Simulation summary

tetragonal stannous oxide, +2.4% biaxial strain in the (001) plane by rev-vdW-DF2 => lowest optical phonon frequency at Γ (imaginary shown as negative) 105.5 cm^-1
trigonal GeSSe (P3m1) by PET-MAD-S 1.6+D3(BJ) (machine-learned potential) => lowest optical phonon frequency at Γ (imaginary shown as negative) 139.0 cm^-1
elemental silicon clathrate VIII, +3.6% uniaxial strain along [001], other dimensions held by DFT-PBE => lowest optical phonon frequency at Γ (imaginary shown as negative) 121.1 cm^-1, mean high-frequency relative permittivity 12.22; vs lab value: unstrained Si (Fd-3m): electronic permittivity = 12 (rounded value)
tetragonal ordered TlCl₀.₅Br₀.₅ (P4/mmm) by DFT-PBEsol => lowest optical phonon frequency at Γ (imaginary shown as negative) 15.70 cm^-1
trigonal ordered Si₀.₅Ge₀.₅ (P3m1), +2% biaxial strain in the (0001) plane by GFN1-xTB (tight binding) => lowest optical phonon frequency at Γ (imaginary shown as negative) 50.46 cm^-1
rhombohedral GaAlCO (R3m), at 5 GPa by DFT-PBEsol => lowest optical phonon frequency at Γ (imaginary shown as negative) 142.7 cm^-1
orthorhombic tridymite (silicon dioxide) (C222₁), +1.6% uniaxial strain along [100] by DFT (r2SCAN) => lowest optical phonon frequency at Γ (imaginary shown as negative) 45.69 cm^-1
HgZnTe2 (R3m) by DFT-PBE => lowest optical phonon frequency at Γ (imaginary shown as negative) 40.93 cm^-1
tetragonal ZnPb₂SSe₂ (I4̄m2) by MACE-MPA-0 (machine-learned potential) => lowest optical phonon frequency at Γ (imaginary shown as negative) -32.38 cm^-1
monoclinic Al₂CaC₂ (P2/m) by WC => lowest optical phonon frequency at Γ (imaginary shown as negative) 158.5 cm^-1
cubic Ir₂MgGe (Fm3̄m) by DFT-PBEsol => lowest optical phonon frequency at Γ (imaginary shown as negative) 142.0 cm^-1
molybdenum(IV) telluride, 2D sheet by DFT-PBEsol => lowest optical phonon frequency at Γ (imaginary shown as negative) 118.1 cm^-1
InGaAl2O6 (R3), at 5 GPa by DFT-PBEsol => lowest optical phonon frequency at Γ (imaginary shown as negative) 162.8 cm^-1, mean high-frequency relative permittivity 3.900, mean long-wavelength refractive index 1.975, double refraction (ne − no) -0.010
trigonal lanthanum lutetium oxide (P3m1) by SevenNet-0 (machine-learned potential) => lowest optical phonon frequency at Γ (imaginary shown as negative) 88.93 cm^-1
BaHfInSn2 (Cmmm) by PET-OMAD-S (machine-learned potential) => lowest optical phonon frequency at Γ (imaginary shown as negative) -25.66 cm^-1
zinc blende gallium(III) arsenide (F4̄3m), -1% uniaxial strain along [111] by DFT-PBEsol => lowest optical phonon frequency at Γ (imaginary shown as negative) 264.1 cm^-1
tetragonal Zr₂ZnPbO₆ (P4/mmm) by MACE-MPA-0 (machine-learned potential) => lowest optical phonon frequency at Γ (imaginary shown as negative) -241.1 cm^-1
rhombohedral HfMnO₃ (R3̄) by SevenNet-l3i5 (machine-learned potential) => lowest optical phonon frequency at Γ (imaginary shown as negative) 105.0 cm^-1
tetragonal InKTe₂ (I4/mcm) by DFT-PBE => lowest optical phonon frequency at Γ (imaginary shown as negative) 47.73 cm^-1
tetragonal Rb₄HCl₃ (P4/mmm) by DFT-PBEsol => lowest optical phonon frequency at Γ (imaginary shown as negative) 27.88 cm^-1, mean high-frequency relative permittivity 2.503, mean long-wavelength refractive index 1.582, double refraction (ne − no) -0.006
rhombohedral Co₈WTaTi₂ (R3m) by EAM (force field) => lowest optical phonon frequency at Γ (imaginary shown as negative) 58.25 cm^-1
tetragonal ordered W₀.₇₅Mo₀.₂₅O₃ (P4), -2% biaxial strain in the (001) plane by DFT-PBE => lowest optical phonon frequency at Γ (imaginary shown as negative) -162.2 cm^-1
rock-salt TiN (Fm-3m), +3% uniaxial strain along [001] by DFT (r2SCAN) => lowest optical phonon frequency at Γ (imaginary shown as negative) 433.3 cm^-1
rhombohedral AlGa₂ScO₆ (R3) by DFT-PBEsol => lowest optical phonon frequency at Γ (imaginary shown as negative) 171.2 cm^-1
L12 Co₃Nb, -2% biaxial strain in the (001) plane by PET-OMAD-S (machine-learned potential) => lowest optical phonon frequency at Γ (imaginary shown as negative) 187.0 cm^-1
tetragonal Ni₂MnCo₂W₅ (P4/mmm) by MACE-MPA-0 (machine-learned potential) => lowest optical phonon frequency at Γ (imaginary shown as negative) 55.16 cm^-1
trigonal GaIn₃N₃As (P3m1), +1% biaxial strain in the (11-20) plane by DFT-PBEsol => lowest optical phonon frequency at Γ (imaginary shown as negative) 24.75 cm^-1
tetragonal Pt₂ThSi₂ (I4/mmm), -1.2% biaxial strain in the (100) plane by PET-MAD-S 1.6 (machine-learned potential) => lowest optical phonon frequency at Γ (imaginary shown as negative) 47.98 cm^-1
tetragonal Sc₂YN₃ (I4/mmm), +1.6% biaxial strain in the (001) plane by DFT (r2SCAN) => lowest optical phonon frequency at Γ (imaginary shown as negative) 118.4 cm^-1
akimotoite (magnesium metasilicate), +1.5% biaxial strain in the (0001) plane by rigid-ion Morse (force field) => lowest optical phonon frequency at Γ (imaginary shown as negative) 181.5 cm^-1
Mo2SSe3, sheet, +2.25% biaxial strain in its plane by DFT-PBEsol => lowest optical phonon frequency at Γ (imaginary shown as negative) 110.2 cm^-1
cassiterite (stannic oxide), +0.8% uniaxial strain along [001] by optB88-vdW => lowest optical phonon frequency at Γ (imaginary shown as negative) -74.38 cm^-1